First-principles data

We ran HSE06-D3(BJ)//r2SCAN+rVV10 on the etch step (*O)SiF3 + HF(g) → *OH + SiF4(g) (HF breaking the last Si-O back bond, with a neighbouring group of the surface as the proton's relay; once the site has reacted with 2 HF) on α-quartz SiO2(10-10) with 7.6 vicinal silanols per nm² (1.31 nm² cell) (remark: other bonds change too) and found that its calculated electronic band gap of the thin slab model at the end of the step, including surface states, with any evolved gas removed is 7.38 eV, its E_HOMO − E_vac of the slab (after the step, any gaseous product desorbed) is -9.02 eV and its bottom of the slab's unoccupied states relative to vacuum at the end of the step, with any evolved gas removed is -1.64 eV. We ran HSE06-D3(BJ)//r2SCAN+rVV10 on the reaction O-H* + AlMe3 → O-AlMe2* + CH4 (first ligand exchange) on Si(111), with one OH on each top Si atom (1.15 nm² cell) (remark: its k-points omit Γ, so the gap may be too wide) and found that its calculated initial band gap E_g of the thin slab with its surface states is 1.74 eV, its highest occupied level of the slab relative to the vacuum level before the reaction is -4.91 eV, its energy of the slab's lowest unoccupied state relative to the vacuum level before reaction is -3.17 eV, its calculated E_gap (thin slab, incl. surface states, TS) is 1.74 eV, its calculated gap between the highest occupied and lowest unoccupied levels of the reacted thin slab (surface states included, any gaseous product removed) is 1.72 eV and its E_HOMO − E_vac of the slab after the reaction step with any gaseous product removed is -5.29 eV.